ScPd6Ga2 (C2/m), (010) surface, 4.5 Å film by DFT-HSE06 -> D(E) averaged from about 0.2 eV below to about 0.2 eV above EF 0.264 states/eV per atom
Zr₆GeSb₂ (101̄0) surface (P6̄2m), 19.5 Å film by DFT-r2SCAN -> D(E) averaged from about 0.2 eV below to about 0.2 eV above EF 0.622 states/eV per atom
Zn₄CoHf₅ (P4/mmm) by v2-sregTM -> D(E) averaged from about 0.2 eV below to about 0.2 eV above EF 0.467 states/eV per atom
Cu₃Ni₂Pt (010) surface (Cm), 6.5 Å film by HSE03 -> D(E) averaged from about 0.2 eV below to about 0.2 eV above EF 0.268 states/eV per atom, electron spin polarization in an energy window around EF -1.65 %, largest local spin magnetic moment μ_spin 1.093 μ_B
Ga₂NiV (110) surface (P4/mmm), 7.7 Å film by DFT-r2SCAN -> D(E) averaged from about 0.2 eV below to about 0.2 eV above EF 0.630 states/eV per atom
ScNbSi (I4/mmm), (100) surface, 7.7 Å film by mBEEF -> D(E) averaged from about 0.2 eV below to about 0.2 eV above EF 1.029 states/eV per atom
InZnScMg (110) surface (F4̄3m), 7.2 Å film by DFT-PBEsol -> D(E) averaged from about 0.2 eV below to about 0.2 eV above EF 0.609 states/eV per atom
NbTa₂ (101̄0) surface (P3̄m1), 16.1 Å film by v2-sregTM -> D(E) averaged from about 0.2 eV below to about 0.2 eV above EF 1.418 states/eV per atom